According to rev-vdW-DF2, adsorbed CH on Ru(10$\bar{1}$5) (remark: this method missed its lab check) has a formation energy (against CH4(g) and H2(g)) of 0.40 eV.
According to DFT (r2SCAN), interstitial O in amorphous InGaZnO$_4$ (cooling rate of 270 × 10¹² K/s) (at a site where it rests at charge 0 as a peroxide ion, with O bonded to Ga at 1.98 Å, Ga at 2.12 Å, and O bonded to In at 2.09 Å, In at 2.22 Å, Fermi level at the conduction band minimum, against ½O2) (remark: a learned potential made the glass; not checked against measurements, and a related check on crystals missed; a single hole may be bound too weakly; one site in one model; a lower form of another sort isn't counted; the holes would rather be in the valence band) has a formation energy (charge -1) of -0.11 eV.